Ti₆In₂Se (space group #225) was studied in TM, where its formation energy equals -0.36 eV per atom. Within PET-OMat-S (machine-learned potential), VGa₃ (space group #139) is found to have a formation energy of -0.15 eV per atom. Within MACE-MPA-0 (machine-learned potential), CsRbCd₂SbAs (space group #1) is found to have a formation energy of -0.40 eV per atom. WOBr₂I₂ (space group #12) was studied in rVV10, where its formation energy equals -1.10 eV per atom. Zr₄Co₃NiBi₄ (space group #215) was studied in MACE-MPA-0 (machine-learned potential), where its formation energy equals -0.40 eV per atom. Sc₃Cu₂Zn (space group #123) was studied in MS-PBEl (remark: doubtful: it includes the strain energy of another functional's geometry), where its formation energy equals -0.33 eV per atom. Al2AsSb (space group I-42d) was studied in DFT-r2SCAN, where its formation energy equals -0.43 eV per atom. Within mBEEF, HfZrN (space group P3m1) (remark: doubtful: it includes the strain energy of another functional's geometry) is found to have a formation energy of -1.29 eV per atom. La₄Ga₂Al (space group #166) was studied in SevenNet-l3i5 (machine-learned potential), where its formation energy equals -0.43 eV per atom. Mg2SnSiAs4 (space group I-4) was studied in DFT-PBEsol, where its formation energy equals -0.28 eV per atom. TiMo₂TaS₈ (space group #187) was studied in rVV10, where its formation energy equals -1.08 eV per atom. Nb₄Pd₅Pt (space group #38) was studied in DFT-PBEsol, where its formation energy equals -0.39 eV per atom. CsZnI₃ (space group #12) was studied in MS0 (remark: doubtful: it includes the strain energy of another functional's geometry), where its formation energy equals -1.16 eV per atom. Within PET-MAD-S 1.6+D3(BJ) (machine-learned potential), In2Ga2SSe3 (space group Pm) is found to have a formation energy of -0.69 eV per atom. Within SOGGA, Rb2TiBrCl5 (space group I4mm) is found to have a formation energy of -1.80 eV per atom. CsAgPbF₆ (space group #149) was studied in DFT (LDA) (remark: doubtful: it includes the strain energy of another functional's geometry), where its formation energy equals -2.09 eV per atom. Pd5O8 (space group F-43m) was studied in DFT-PBEsol (remark: doubtful), where its formation energy equals -0.35 eV per atom. Within DFT-PBEsol, BaCaZnNSb (space group #11) is found to have a formation energy of -0.81 eV per atom. Zn5STe4 (space group Imm2) was studied in DFT-PBEsol, where its formation energy equals -0.46 eV per atom. Within PET-OMAD-S (machine-learned potential), CaY₃Zr₂N₆ (space group #12) is found to have a formation energy of -1.82 eV per atom. Within SOGGA, La₆GeSe₅ (space group #12) (remark: doubtful: it includes the strain energy of another functional's geometry) is found to have a formation energy of -1.82 eV per atom. Within PET-OMat-S+D3(BJ) (machine-learned potential), an atomically thin sheet of InGaSe₃ (space group #12) (1 layer) is found to have a formation energy of -0.41 eV per atom. ThCu₂P₂ (space group #164) was studied in DFT-r2SCAN, where its formation energy equals -0.88 eV per atom. Within PET-OMat-S (machine-learned potential), Ti₃Rh₃Pt₃CuPd₂ (space group #2) is found to have a formation energy of -0.71 eV per atom. Within DFT-HSE06, Pd₃Cu₇ (space group #12) (remark: doubtful: it includes the strain energy of another functional's geometry) is found to have a formation energy of -0.17 eV per atom. Within DFT-HSE06, Pt4NiCu4 (space group I4/mmm) (remark: doubtful: it includes the strain energy of another functional's geometry) is found to have a formation energy of -0.10 eV per atom. InGa₄AlN₃As₃ (space group #143) was studied in DFT-PBEsol, where its formation energy equals -0.23 eV per atom. Within DFT-r2SCAN, ZrTiPt₂Si₂ (space group #26) is found to have a formation energy of -1.14 eV per atom. Ag₂CdGeTe₄ (space group #82) was studied in DFT (LDA) (remark: doubtful: it includes the strain energy of another functional's geometry), where its formation energy equals -0.05 eV per atom. Within rev-vdW-DF2, InGa₄Bi (space group #216) is found to have a formation energy of 0.07 eV per atom. NaAgZnSnS₄ (space group #82) was studied in DFT-PBEsol, where its formation energy equals -0.58 eV per atom. Within DFT-PBEsol, MnFe5Co2Ni2 (space group P4mm) (remark: doubtful) is found to have a formation energy of 0.01 eV per atom.